First-principles data

## wurtzite AlN in P63mc, Ag on Al's site, charge 0, spin 1, about C1 symmetry, nucleus: Al with 4 N at 1.87 to 1.89 Å, 1.87 Å from the atom with the most spin, the higher in axial coupling's size of 2 such
PBEsol on HSE06 geometries results
quadrupole coupling eQVzz/h of ²⁷Al: -2.73 MHz
net spin on the atom (in its Voronoi cell): 0.005 electrons